First-principles data

amorphous InGaZnO4, O atom (neighbours Ga at 1.87 Å (which has 4 O), Zn at 1.88 Å (4 O), Zn at 1.92 Å (3 O); 2.94 Å from the defect) at an O vacancy (charge +1; the missing O was bonded to 3 In and 1 Zn; nearest metals In at 1.8 Å, Zn at 1.9 Å, In at 2.5 Å, In at 2.6 Å and Ga at 3.5 Å) | r2SCAN (remark: not checked against measurements; a learned potential made the glass; this form is never the stable one in HSE06) | ¹⁷O Fermi contact term -51.1 MHz | principal ¹⁷O hyperfine coupling constant of smallest magnitude -40.8 MHz | intermediate-magnitude principal value of the ¹⁷O hyperfine tensor -40.9 MHz | ¹⁷O hyperfine coupling A_zz (largest-magnitude principal value) -71.6 MHz